Calculated properties

| Crystal | Space group | Method | Remark | Electron effective mass [m₀] |
|---|---|---|---|---|
| PbBi2S4 | R-3m | r2SCAN+rVV10 | - | 0.24 |
| CdInGaSe₂Te₂ | C2 | DFT (PBEsol) | - | 0.11 |
| KLi₂VSe₄ | I-42m | hybrid DFT (HSE06) | - | 1.21 |
| Zr2S3Se | C2/m | r2SCAN+D3(BJ)-ATM | doubtful | 0.51 |
| Cd₂Si₂AsN₃ | C2 | hybrid DFT (HSE06) | - | 0.20 |
| BaLa₂O₄ | Fd-3m | hybrid DFT (HSE06) | - | 0.49 |
| SbSe₂S₃F | P1 | HSE06+D3(BJ) | doubtful | 0.76 |
| Al6GaP4As3 | R3m | DFT (r2SCAN) | - | 0.34 |
| CsTaOBrF3 | P1 | DFT (PBEsol) | doubtful | 1.84 |
| Li₂BaCaP₂ | P-3m1 | DFT (LDA) | - | 0.45 |
| Lu₂YAlO₆ | R-3 | mTASK | - | 0.61 |
| Mg₂NBr | R-3m | DFT (LDA) | - | 0.19 |